{"compound": "Pd6ScZn", "space_group": "No. 123", "method": "r2SCAN", "mean Bader charge (Sc) [e]": 1.66, "mean Bader charge (Pd) [e]": -0.37, "mean Bader charge (Zn) [e]": 0.56}
{"compound": "CuAlTe2", "space_group": "I-42d", "method": "r2SCAN+rVV10", "mean Bader charge (Cu) [e]": 0.21, "mean Bader charge (Al) [e]": 1.97, "mean Bader charge (Te) [e]": -1.09}
{"compound": "Bi6MgO15P2", "space_group": "No. 5", "method": "r2SCAN", "mean Bader charge (Bi) [e]": 1.98, "mean Bader charge (Mg) [e]": 1.77, "mean Bader charge (P) [e]": 3.85, "mean Bader charge (O) [e]": -1.42}
{"compound": "GaLa3Ni8", "space_group": "No. 160", "method": "r2SCAN", "mean Bader charge (La) [e]": 1.19, "mean Bader charge (Ni) [e]": -0.45, "mean Bader charge (Ga) [e]": 0.01}
{"compound": "GeLa2Pd2", "space_group": "No. 15", "method": "r2SCAN", "mean Bader charge (La) [e]": 1.41, "mean Bader charge (Pd) [e]": -0.95, "mean Bader charge (Ge) [e]": -0.92}
{"compound": "NaCmTiO4", "space_group": "No. 129", "method": "r2SCAN", "mean Bader charge (Na) [e]": 0.89, "mean Bader charge (Cm) [e]": 2.10, "mean Bader charge (Ti) [e]": 2.27, "mean Bader charge (O) [e]": -1.32}
{"compound": "Ag6In5Mg", "space_group": "No. 12", "method": "r2SCAN", "mean Bader charge (Mg) [e]": 1.54, "mean Bader charge (Ag) [e]": -0.33, "mean Bader charge (In) [e]": 0.09}
{"compound": "RbPdI2Br6", "space_group": "P1", "method": "r2SCAN+rVV10", "mean Bader charge (Rb) [e]": 0.87, "mean Bader charge (Pd) [e]": 0.65, "mean Bader charge (I) [e]": 0.21, "mean Bader charge (Br) [e]": -0.32}
{"compound": "Na3ZrF8", "space_group": "Cmcm", "method": "r2SCAN", "mean Bader charge (Na) [e]": 0.92, "mean Bader charge (Zr) [e]": 2.88, "mean Bader charge (F) [e]": -0.70}
{"compound": "HoMnSi", "space_group": "Pnma", "method": "r2SCAN", "mean Bader charge (Ho) [e]": 1.46, "mean Bader charge (Mn) [e]": 0.15, "mean Bader charge (Si) [e]": -1.61}
{"compound": "RhIBr2", "space_group": "C2/m", "method": "r2SCAN+rVV10", "mean Bader charge (Rh) [e]": 0.56, "mean Bader charge (I) [e]": -0.01, "mean Bader charge (Br) [e]": -0.28}
{"compound": "AsCsO3", "space_group": "No. 14", "method": "r2SCAN", "mean Bader charge (Cs) [e]": 0.91, "mean Bader charge (As) [e]": 2.75, "mean Bader charge (O) [e]": -1.22}
{"compound": "AuHgI6Rb2", "space_group": "No. 12", "method": "r2SCAN+rVV10", "mean Bader charge (Rb) [e]": 0.85, "mean Bader charge (Hg) [e]": 0.41, "mean Bader charge (Au) [e]": 0.14, "mean Bader charge (I) [e]": -0.37}
{"compound": "Ag2Ni2O6Sb", "space_group": "No. 12", "method": "r2SCAN+U", "mean Bader charge (Ag) [e]": 0.64, "mean Bader charge (Ni) [e]": 1.37, "mean Bader charge (Sb) [e]": 2.99, "mean Bader charge (O) [e]": -1.17}
{"compound": "Lu2GaSbO7", "space_group": "Imma", "method": "r2SCAN", "mean Bader charge (Lu) [e]": 2.25, "mean Bader charge (Ga) [e]": 2.02, "mean Bader charge (Sb) [e]": 3.09, "mean Bader charge (O) [e]": -1.37}
{"compound": "O9PdV3", "space_group": "No. 15", "method": "r2SCAN", "mean Bader charge (Pd) [e]": 1.52, "mean Bader charge (V) [e]": 2.29, "mean Bader charge (O) [e]": -0.93}
{"compound": "CoMnSn4", "space_group": "No. 87", "method": "r2SCAN", "mean Bader charge (Mn) [e]": 0.48, "mean Bader charge (Co) [e]": -0.37, "mean Bader charge (Sn) [e]": -0.03}
{"compound": "AgF10Hg4", "space_group": "No. 12", "method": "r2SCAN", "mean Bader charge (Ag) [e]": 1.30, "mean Bader charge (Hg) [e]": 1.38, "mean Bader charge (F) [e]": -0.68}
{"compound": "EuNb8O14", "space_group": "Pbam", "method": "r2SCAN", "mean Bader charge (Eu) [e]": 1.76, "mean Bader charge (Nb) [e]": 2.00, "mean Bader charge (O) [e]": -1.27}
{"compound": "C8H6O5Pb", "space_group": "P21/c", "method": "r2SCAN+rVV10", "mean Bader charge (Pb) [e]": 1.53, "mean Bader charge (H) [e]": 0.27, "mean Bader charge (C) [e]": 0.40, "mean Bader charge (O) [e]": -1.27}
{"compound": "F2O2Zn", "space_group": "No. 13", "method": "r2SCAN+rVV10", "mean Bader charge (Zn) [e]": 1.50, "mean Bader charge (O) [e]": 0.00, "mean Bader charge (F) [e]": -0.75}
{"compound": "BaCoNbO5", "space_group": "No. 15", "method": "r2SCAN+U", "mean Bader charge (Ba) [e]": 1.62, "mean Bader charge (Co) [e]": 1.65, "mean Bader charge (Nb) [e]": 2.89, "mean Bader charge (O) [e]": -1.23}
{"compound": "AuCo2Y3", "space_group": "No. 123", "method": "r2SCAN", "mean Bader charge (Y) [e]": 1.51, "mean Bader charge (Co) [e]": -1.47, "mean Bader charge (Au) [e]": -1.59}
{"compound": "Rh3Si5Y2", "space_group": "No. 72", "method": "r2SCAN", "mean Bader charge (Y) [e]": 1.74, "mean Bader charge (Rh) [e]": -1.38, "mean Bader charge (Si) [e]": 0.13}